TiLiNaS3 (Cm) | r2SCAN+rVV10 | density 2.61 g cm⁻³ | energy above the lowest-energy combination of other phases 36 meV atom⁻¹ | cohesive energy (E_coh) 4.32 eV atom⁻¹
HgSeO2F (P2_1/c) | r2SCAN+rVV10 | density 5.65 g cm⁻³ | energy above the lowest-energy combination of other phases 61 meV atom⁻¹ | cohesive energy (E_coh) 2.95 eV atom⁻¹
NbSbO4 (Cc) | r2SCAN+rVV10 | density 5.71 g cm⁻³ | cohesive energy (E_coh) 5.84 eV atom⁻¹; vs experimental value: NbSbO4 (stibiocolumbite, Pna21): density = 5.68 g/cm³
GaSiS (R-3m) | DD-RSH-CAM with spin-orbit coupling | calculated difference between the lowest direct and fundamental band gaps (E_dir − Eg) in DD-RSH-CAM 0.00 eV
ThNTe (P4/nmm), wavelength: 633, thickness: 10 | PBEsol, from the optical spectrum | intraband plasma energy ħω_p 5.71 eV
IrPd3KTe5 (R3m) | r2SCAN+rVV10 | cell volume per atom 24.0 Å³/atom
rock-salt SnAs (Fm-3m) | anisotropic Eliashberg theory in r2SCAN | r2SCAN superconducting critical temperature from the anisotropic Eliashberg equations 1.7 K; vs experimental value: superconducting temperature = 3.65 K
Al3AuMg2 (P6_3/mmc) | r2SCAN | integrated solar absorptance A_sol of an optically flat surface 27 % | plasmonic quality factor −ε1/ε2 at 250 nm 1.95 | optical reflectivity at a wavelength of 250 nm 74 % | visible light transmittance of a film 10 nm thick 13 %
YB3O6 (Ibam) | r2SCAN+rVV10 | frequency of the lowest-lying optical mode 45 cm-1 | maximum phonon frequency ω_max at Γ (with NAC) 1555 cm-1 | total bandwidth of hyperbolic dispersion 754 cm-1 | lowest IR-active phonon frequency 163 cm-1
BiPdLi (F-43m) | PBEsol | logarithmic average phonon frequency ω_log 7.8 meV | defect-free London length λL 37 nm | intrinsic coherence length ξ0 896 nm | electron–phonon coupling constant times mean square phonon energy 103 meV²
MgIn2SnP4 (Pmn21) | r2SCAN+rVV10 | density 4.10 g cm⁻³ | energy above the lowest-energy combination of other phases 3 meV atom⁻¹ | cohesive energy (E_coh) 3.47 eV atom⁻¹
Pt3CdO6 (Cmmm) | HSE06 | calculated Eg (direct) 1.21 eV | calculated fundamental gap including spin–orbit effects 1.11 eV
PtTi3N (I4/mcm) | r2SCAN+rVV10 | magnetic moment per atom 0.00 Bohr magnetons per atom
PbBrCl3 (P2_1/m) | r2SCAN+rVV10 | calculated electronic band gap 2.07 eV
FeP3 (Pnma) | r2SCAN | maximum local moment m_max 0.85 μB | saturation magnetization 0.00 T | modulus of the electron spin polarization P(EF) 0.0 % | ferromagnetic stabilization energy relative to the lowest competing magnetic order -15 meV per magnetic atom
Li4WO5 (P-1) | a learned potential, quasi-harmonic to first order, on a structure that the potential relaxed and DFT didn't | MLIP-predicted CLTE at T = 300 K, averaged over the three axes 24.3 ×10⁻⁶ K⁻¹ | average Grüneisen parameter at 300 K from a machine-learning potential 1.81 | constant-volume temperature derivative of pressure at 300 K from a machine-learned force field 6.27 MPa/K